Simulation summary

| crystal | space group | theory | net moment [μB per atom] |
|---|---|---|---|
| KSr3SbO6 | R-3c | r²SCAN | 0.00 |
| GaInMg₁₂Li₂S₁₆ | P4/mmm, #123 | r²SCAN | 0.00 |